DFT results

Compound, Space group, Method, Energy relative to the Ima2 structure [meV/atom]
alpha-quartz SiO2, P3221, PBE+D2, -33.63